Relaxed structures from a DFT study of Zr at the Σ11 (113)[1-10] symmetric tilt grain boundary in bcc Mo

They can include metastable forms and reference structures, such as a clean host or a free molecule. Learned potentials proposed many of the starting structures, and made any amorphous part.

A slab (Mo167Zr), relaxed in r2SCAN with the first 24 atoms held:
168
Lattice="6.6838 7.3892 0 -6.6838 7.3892 0 0 0 38.97" pbc="T T F"
Mo -5.569 8.437 18.043
Mo -1.113 8.437 18.043
Mo 3.343 8.437 18.043
Mo 1.115 3.625 18.766
Mo -1.113 11.015 18.766
Mo 3.343 11.015 18.766
Mo -3.341 6.361 18.899
Mo 1.115 6.361 18.899
Mo 5.571 6.361 18.899
Mo -1.113 4.411 20.211
Mo 3.343 4.411 20.211
Mo -5.569 7.198 20.186
Mo -1.113 7.197 20.186
Mo 3.343 7.198 20.186
Mo 1.115 11.8 20.211
Mo -1.113 1.77 20.384
Mo -3.341 9.159 20.384
Mo 1.115 9.159 20.384
Mo -3.341 6.44 21.475
Mo 1.115 6.44 21.475
Mo 5.571 6.44 21.475
Mo -3.341 3.725 21.682
Mo 1.115 3.724 21.682
Mo -1.113 11.114 21.682
Mo -3.343 7.53 6.538
Mo 1.101 7.726 6.513
Mo 5.58 7.726 6.514
Zr -3.344 10.325 6.603
Mo -1.105 2.909 6.932
Mo 1.102 10.297 6.933
Mo -1.09 5.613 7.353
Mo 3.34 5.693 7.388
Mo 1.087 13.002 7.353
Mo -5.541 8.322 7.717
Mo -1.145 8.321 7.717
Mo 3.342 8.345 7.692
Mo 1.078 3.637 8.177
Mo -1.08 11.026 8.178
Mo 3.343 11.011 8.159
Mo -3.343 6.326 8.639
Mo 1.118 6.362 8.613
Mo 5.565 6.361 8.613
Mo -1.113 1.69 9.155
Mo -3.341 9.06 9.164
Mo 1.115 9.079 9.155
Mo 3.343 4.338 9.564
Mo -1.099 4.365 9.609
Mo 1.102 11.755 9.608
Mo -5.579 7.034 10.103
Mo -1.104 7.034 10.104
Mo 3.343 7.047 10.11
Mo 1.12 2.32 10.555
Mo -1.118 9.709 10.555
Mo 3.343 9.717 10.55
Mo -3.342 4.998 11.05
Mo 1.119 4.999 11.04
Mo -1.117 12.388 11.041
Mo -3.342 7.687 11.502
Mo 1.116 7.681 11.518
Mo 5.568 7.681 11.518
Mo -1.108 2.982 12.006
Mo -3.341 10.38 12.006
Mo 1.11 10.371 12.006
Mo -1.116 5.666 12.462
Mo 3.342 5.661 12.455
Mo 1.117 13.055 12.462
Mo -5.565 8.36 12.941
Mo -1.117 8.36 12.941
Mo 3.343 8.364 12.948
Mo 1.114 3.652 13.401
Mo -1.113 11.041 13.401
Mo 3.343 11.039 13.4
Mo -3.341 6.342 13.894
Mo 1.115 6.344 13.882
Mo 5.57 6.344 13.882
Mo -1.113 1.652 14.37
Mo -3.342 9.04 14.362
Mo 1.115 9.041 14.37
Mo -1.111 4.32 14.843
Mo 3.342 4.322 14.843
Mo 1.113 11.71 14.843
Mo -5.57 6.999 15.293
Mo -1.113 6.999 15.293
Mo 3.343 6.998 15.292
Mo 1.115 2.322 15.811
Mo -1.113 9.711 15.811
Mo 3.343 9.714 15.813
Mo -3.342 4.945 16.241
Mo 1.116 4.944 16.244
Mo -1.115 12.333 16.244
Mo -3.342 7.7 16.701
Mo 1.115 7.698 16.696
Mo 5.569 7.698 16.696
Mo -1.114 2.98 17.332
Mo -3.342 10.368 17.331
Mo 1.113 10.369 17.332
Mo -1.113 5.627 17.643
Mo 3.343 5.627 17.644
Mo 1.115 13.016 17.643
Mo -5.568 8.527 22.312
Mo -1.112 8.527 22.312
Mo 3.344 8.527 22.312
Mo -1.113 5.727 22.774
Mo 3.342 5.727 22.774
Mo 1.114 13.116 22.774
Mo -1.113 3.087 23.093
Mo -3.341 10.477 23.093
Mo 1.115 10.477 23.093
Mo -3.341 7.811 23.675
Mo 1.115 7.812 23.676
Mo 5.571 7.811 23.676
Mo -3.341 5.069 24.159
Mo 1.115 5.069 24.159
Mo -1.113 12.458 24.159
Mo 1.116 2.426 24.593
Mo -1.112 9.816 24.593
Mo 3.344 9.816 24.593
Mo -5.568 7.112 25.1
Mo -1.112 7.112 25.1
Mo 3.344 7.112 25.1
Mo -1.114 4.419 25.574
Mo 3.342 4.419 25.574
Mo 1.114 11.809 25.574
Mo -1.112 1.757 26.015
Mo -3.34 9.147 26.015
Mo 1.116 9.147 26.015
Mo -3.34 6.449 26.492
Mo 1.115 6.449 26.492
Mo 5.571 6.449 26.492
Mo -3.34 3.765 26.972
Mo 1.115 3.765 26.972
Mo -1.112 11.154 26.972
Mo -5.568 8.458 27.46
Mo -1.112 8.458 27.46
Mo 3.343 8.458 27.459
Mo -1.112 5.779 27.945
Mo 3.344 5.779 27.945
Mo 1.116 13.168 27.945
Mo -1.112 3.104 28.414
Mo -3.34 10.494 28.414
Mo 1.116 10.494 28.414
Mo -3.339 7.827 28.869
Mo 1.116 7.828 28.868
Mo 5.572 7.827 28.868
Mo -3.34 5.155 29.364
Mo 1.116 5.155 29.364
Mo -1.112 12.544 29.364
Mo 1.116 2.473 29.816
Mo -1.112 9.862 29.816
Mo 3.344 9.862 29.816
Mo -5.569 7.131 30.364
Mo -1.113 7.131 30.364
Mo 3.343 7.131 30.364
Mo -1.113 4.403 30.817
Mo 3.342 4.403 30.817
Mo 1.114 11.792 30.817
Mo -1.113 1.718 31.27
Mo -3.341 9.107 31.269
Mo 1.115 9.107 31.27
Mo -3.341 6.387 31.605
Mo 1.115 6.387 31.605
Mo 5.571 6.387 31.605
Mo 1.114 3.686 32.036
Mo -1.114 11.075 32.036
Mo 3.342 11.075 32.036
Mo -5.571 8.512 32.459
Mo -1.115 8.512 32.459
Mo 3.341 8.511 32.459
